First-principles data

An In atom (bonded to 6 O; to 5 O without the defect; 3.64 Å from the defect) at an O vacancy holding one H (charge -1; as H on metal; the missing O was bonded to 3 In; nearest metals Ga at 1.6 Å, In at 2.1 Å, In at 2.1 Å, In at 2.2 Å and In at 3.9 Å) in amorphous indium gallium zinc oxide with an atomic ratio of In:Ga:Zn = 10:1:1 was studied in r2SCAN meta-GGA (remark: not checked against measurements; a learned potential made the glass; it may ionize in a larger cell; metals trap two of the electrons, and in HSE06 such forms are almost never as stable as charge +1; without the cell's charged background, about 0.2 eV higher per unit of positive charge; with the core hole its sign may differ), where its ΔE<sub>B</sub>(In 1s, initial state) with respect to the pristine-film In average equals 0.33 eV and its In 1s BE shift (initial state only, same atom, defective minus pristine) equals 0.16 eV.

An In atom (neighbours O at 2.02, 2.04, 2.16, 2.21 and 2.41 Å; nearest metal Ga at 3.11 Å; 4.9 Å from the defect) at an O vacancy (charge +1; the missing O was bonded to 1 In and 3 Zn; nearest metals In at 2.1 Å, Zn at 2.1 Å, Zn at 2.4 Å, Zn at 3.0 Å and Zn at 3.1 Å) in underdense amorphous InGaZnO<sub>4</sub> of density 4.75 g/cm³ was studied in LAK on r2SCAN geometries (remark: a learned potential made the glass; it may ionize in a larger cell; this form is never the stable one in HSE06), where its s-projected atomic spin population (PAW sphere) equals 0.004 electrons, its p-projected spin density integrated over the atomic PAW sphere equals 0.003 electrons and its l = 2 spin population in the atom's PAW augmentation sphere equals 0.001 electrons.

gaseous AlH3(NEtMe2) was studied in PBE0-D3(BJ), where its r(Al-H) between the central atom and the ligand equals 1.605 Å, its r(Al-N) between the central atom and the ligand equals 2.060 Å, its IAO charge on the central Al equals 0.50 e and its Bader charge of the central Al atom equals 2.27 e.

Within r2SCAN ΔSCF, Si on Ge's site next to a vacancy of O in rutile GeO2 in P42/mnm (charge 0, atom: Si with 5 O at 1.67 to 1.76 Å, part of the defect) (remark: such values missed their lab check; the frozen core may make Si's shifts 10 to 20% too large) is found to have a Si 2p core-level binding energy shift relative to substitutional Si on the Ge site in charge state 0 of 0.03 eV, an initial-state contribution to the Si 2p core-level shift relative to substitutional Si on the Ge site in charge state 0 of 0.04 eV and a core-hole screening contribution to the Si 2p binding-energy shift with respect to substitutional Si_Ge with charge 0 of -0.01 eV.

A C atom (in C5H6HfO; bonded to H, 2 C and Hf; one of 5 alike) of the adsorbed product of the step (O)2Hf(C5H5)(NMe2)* + H2O → (O)2Hf(C5H5)(OH)* + HNMe2 (earlier: HfCp(NMe2)3 binds at O-H and loses NMe2 as HNMe2, then the grafted group loses NMe2 as HNMe2 to another O-H) on hydroxylated m-HfO<sub>2</sub>(-111) with terminal and bridging OH coverages of 2.3 and 2.3 nm⁻² (at a coverage of 0.76/nm²) was studied in PBEsol ΔSCF on r2SCAN+rVV10 geometries (remark: not checked against measurements; the product may have lower forms), where its C 1s core-level shift with respect to C bound to H, 2 C and Hf in gas-phase CpHf(NMe2)3 equals -0.18 eV.

SiGe:Tl (F-43m, [Tl] = 1.5×10²¹ cm⁻³, 6.25% of the Si sublattice) (neutral dopants arranged periodically in an ordered alloy, fixed undoped r2SCAN cell, without spin-orbit interaction) was studied in HSE06 on r2SCAN geometries (remark: not checked against measurements), where its free-hole count per dopant equals 1 and its computed bandgap of the undoped material equals 1.091 eV.

Within HISS, F on O's site in amorphous In-Ga-Zn oxide (In:Ga:Zn = 2:1:3) (at an O site originally bonded to In at 2.10 Å, In at 2.10 Å, Zn at 2.17 Å, In at 2.26 Å, Fermi level at the conduction band minimum, against ½F2 and ½O2) (remark: a learned potential made the glass; not checked against measurements; one site in one model) is found to have a charged-state formation energy (q = +1) of -1.05 eV and a charged-state formation energy (q = -1) of 1.08 eV.

Within LAK, O on N's site in a stack of monoclinic HfO2(001) between TaN(001) electrodes (in the electrode's outer plane at interface 1, at a site bonded to 5 Ta, 7.5×10¹³ per cm²) (remark: one site in one model; not checked against measurements) is found to have an E<sub>form</sub> (E<sub>F</sub> = electrode Fermi level, μ referenced to molecular O<sub>2</sub> and N<sub>2</sub>) of -1.46 eV.

Within r2SCAN+rVV10, Ga(NMe2)3 adsorbed on bare wurtzite ZnO(10-10) (coverage 0.75 per nm², intact) is found to have a distortion energy of the surface on adsorption of 1.06 eV, a ΔE<sub>def</sub> of the adsorbate of 1.38 eV, an interaction energy between the distorted adsorbate and distorted surface of -5.90 eV and an adsorption energy contribution from nonlocal vdW correlation of -0.83 eV.

the first transition state in the aqueous cleavage of the Si-O bond of Si(OH)3-OZr(OH)3 (a cluster model of a silicate of Zr) by H3PO4 (3 further explicit waters, etchant at 1 mol/L, associative path; at this point: Si-O forms) was studied in B3LYP-D4/C-PCM, where its Si–O(leaving group) distance equals 1.680 Å, its imaginary frequency magnitude equals 133 cm-1, its d(Si–O) of the forming bond equals 2.186 Å and its entering group–reaction centre–leaving group angle equals 84 degrees.

Within harmonic transition-state theory on optB88-vdW//rev-vdW-DF2, CNH(ads) → CN(ads) + H(ads) on hexagonal MoSi<sub>2</sub>(10-11) (Si termination) (remark: the same calculation in rev-vdW-DF2 missed its lab check on barriers) is found to have a base-10 logarithm of the forward reaction rate constant in s⁻¹ at 200 °C of 2.2, a base-10 logarithm of the forward reaction rate constant in s⁻¹ at 300 °C of 4.1 and a base-10 logarithm of the forward reaction rate constant in s⁻¹ at 400 °C of 5.5.

gaseous W(iPr)Cl5 (name: pentachloro(isopropyl)tungsten) was studied in binary-encounter-Bethe (BEB) theory on Hartree-Fock orbitals with an ωB97M-V threshold (remark: not checked against measurements; Hartree-Fock's electronic state may differ from DFT's), where its total electron ionization cross section at 70 eV equals 26.5 Å², its total electron ionization cross section at 100 eV equals 25.8 Å², its total electron ionization cross section at 200 eV equals 20.3 Å², its total electron ionization cross section at 500 eV equals 11.8 Å² and its total electron ionization cross section at 1000 eV equals 7.13 Å².